Calculated properties

compound & system & method & remark & result \\
\hline
InGaZnO$_4$ quenched into the amorphous state at 3 K ps⁻¹ & O atom (bonded to 1 In, 1 Ga and 1 Zn; 3.13 Å from the defect) at an O vacancy (charge +2; the missing O was bonded to 1 In and 2 Ga; nearest metals Ga at 2.2 Å, In at 2.5 Å, Ga at 2.7 Å, Ga at 3.2 Å and In at 3.7 Å) & LAK on r2SCAN geometries & such values missed their lab check; a learned potential made the glass; includes a lasting rearrangement of the glass & electric quadrupole coupling constant C_Q of the O-17 nucleus 5.81 MHz \\
a-InGaZnO (In:Ga:Zn = 4:1:1) & O atom (bonded to 2 In, 1 Ga and 1 Zn; to 3 In and 1 Ga without the defect; 2.42 Å from the defect) at an O vacancy (charge +2; the missing O was bonded to 2 In and 2 Ga; nearest metals Ga at 2.2 Å, In at 2.3 Å, In at 2.5 Å, Ga at 2.8 Å and Zn at 3.3 Å) & HSE06 on r2SCAN geometries & such values missed their lab check; a learned potential made the glass; includes a lasting rearrangement of the glass & electric quadrupole coupling constant C_Q of the O-17 nucleus 2.74 MHz \\
amorphous In-Ga-Zn oxide (In:Ga:Zn = 5:1:3) & O atom (bonded to 2 In and 1 Ga; 3.68 Å from the defect) at an O vacancy (charge 0; the missing O was bonded to 2 In, 1 Ga and 1 Zn; nearest metals Ga at 1.7 Å, Zn at 1.7 Å, In at 2.5 Å, In at 3.0 Å and Ga at 3.5 Å) & r²SCAN & such values missed their lab check; a learned potential made the glass & electric quadrupole coupling constant C_Q of the O-17 nucleus 4.89 MHz; electric-field-gradient (EFG) asymmetry η 0.46 \\
a-InGaZnO (In:Ga:Zn = 1:3:2) & O atom (bonded to 1 In and 2 Ga; 2.14 Å from the defect) at an O vacancy holding two H (charge +2; as one H on metal and a hydroxyl; the missing O was bonded to 2 Ga and 1 Zn; nearest metals Ga at 1.9 Å, Ga at 2.0 Å, Zn at 2.9 Å, Ga at 3.3 Å and Ga at 3.3 Å) & HSE06 on r2SCAN geometries & such values missed their lab check; a learned potential made the glass & electric quadrupole coupling constant C_Q of the O-17 nucleus 4.93 MHz \\
a-InGaZnO (In:Ga:Zn = 3:1:1) & O atom (bonded to 2 In, 1 Ga and 1 Zn; 3.46 Å from the defect) at an O vacancy (charge 0; the missing O was bonded to 3 In; nearest metals In at 1.9 Å, In at 1.9 Å, In at 2.0 Å, Ga at 3.5 Å and In at 3.8 Å) & HSE06 on r2SCAN geometries & such values missed their lab check; a learned potential made the glass & electric quadrupole coupling constant C_Q of the O-17 nucleus 3.14 MHz \\
amorphous In2O3 & O atom (bonded to 3 In at 2.08 to 2.10 Å), defect-free, quenched sample 4 & r2SCAN with semicore states & such values missed their lab check; a learned potential made the glass & electric quadrupole coupling constant C_Q of the O-17 nucleus 4.33 MHz \\
a-InGaZnO (In:Ga:Zn = 1:1:4) & O atom (bonded to 2 Ga and 1 Zn; 3.07 Å from the defect) at interstitial H (charge -1; as a hydroxyl; nearest metals Zn at 2.2 Å, Zn at 2.4 Å, Zn at 2.4 Å, Ga at 2.6 Å and In at 2.9 Å) & r²SCAN & such values missed their lab check; a learned potential made the glass; it may ionize in a larger cell; metals trap two of the electrons, and in HSE06 such forms are almost never as stable as charge +1 & electric quadrupole coupling constant C_Q of the O-17 nucleus 4.71 MHz; electric-field-gradient (EFG) asymmetry η 0.45 \\